Computed values

amorphous phase of InGaZnO$_{4}$ (3 K/ps quench), Zn atom (bonded to 4 O; 3.16 Å from the defect) at interstitial H (charge -1; as a hydroxyl; nearest metals Ga at 2.6 Å, Ga at 2.6 Å, Zn at 3.1 Å, Zn at 3.1 Å and Zn at 3.2 Å) by r²SCAN (remark: not checked against measurements; a learned potential made the glass; metals trap two of the electrons, and in HSE06 such forms are almost never as stable as charge +1; includes a lasting rearrangement of the glass; without the cell's charged background, about 0.2 eV higher per unit of positive charge; with the core hole its sign may differ) => ΔE$_{B}$(Zn 1s, initial state) with respect to the pristine-film Zn average 0.08 eV, Zn 1s binding energy shift in the initial-state approximation, relative to the same atom without the defect 0.22 eV
amorphous multicomponent oxide with In, Ga and Zn cations in a mole ratio of 2:1:1, Zn atom (bonded to 4 O; 3.66 Å from the defect) at an O vacancy (charge +2; the missing O was bonded to 1 In, 1 Ga and 2 Zn; nearest metals Zn at 1.9 Å, Ga at 2.0 Å, In at 2.0 Å, Zn at 2.7 Å and Zn at 3.7 Å) by r²SCAN (remark: not checked against measurements; a learned potential made the glass; includes a lasting rearrangement of the glass; without the cell's charged background, about 0.2 eV higher per unit of positive charge; with the core hole its sign may differ) => ΔE$_{B}$(Zn 1s, initial state) with respect to the pristine-film Zn average -0.12 eV, Zn 1s binding energy shift in the initial-state approximation, relative to the same atom without the defect 0.53 eV
indium zinc oxide (amorphous, 1 In per 3 Zn), Zn atom (bonded to 4 O; 2.92 Å from the defect) at an O vacancy (charge +2; the missing O was bonded to 2 In and 1 Zn; nearest metals In at 2.3 Å, Zn at 2.3 Å, In at 2.7 Å, Zn at 2.8 Å and Zn at 2.9 Å) by r²SCAN (remark: not checked against measurements; a learned potential made the glass; without the cell's charged background, about 0.2 eV higher per unit of positive charge; with the core hole its sign may differ) => ΔE$_{B}$(Zn 1s, initial state) with respect to the pristine-film Zn average 0.17 eV, Zn 1s binding energy shift in the initial-state approximation, relative to the same atom without the defect 0.10 eV
amorphous multicomponent oxide with In, Ga and Zn cations in a mole ratio of 1:3:6, Zn atom (bonded to 3 O; 3.53 Å from the defect) at interstitial H (charge -1; as H on metal; nearest metals Zn at 1.7 Å, Zn at 1.7 Å, Zn at 2.9 Å, Ga at 3.0 Å and Zn at 3.3 Å) by r²SCAN (remark: not checked against measurements; a learned potential made the glass; usually not the lowest form at this charge; includes a lasting rearrangement of the glass; without the cell's charged background, about 0.2 eV higher per unit of positive charge; with the core hole its sign may differ) => ΔE$_{B}$(Zn 1s, initial state) with respect to the pristine-film Zn average 0.66 eV, Zn 1s binding energy shift in the initial-state approximation, relative to the same atom without the defect -0.06 eV